DFT results

At the DFT (r2SCAN) level, the recoil ejection of Si(OH) from the surface of 4H-SiC(0001), with one OH on each top Si atom (outward momentum normal to the surface imparted to the entire Si(OH) moiety, attached via 3 Si–C bonds with its Si lying 2.06 Å beneath the topmost atom, 0.98 nm² simulation cell, 0 K) shows a mean length of its Si-C bonds to the surface (before the kick) of 1.88 Å, a Si-O bond length within the group (before the kick) of 1.66 Å, a O-H bond length within the group (before the kick) of 0.97 Å and a total Bader charge of the group (before the kick) of 2.06 e.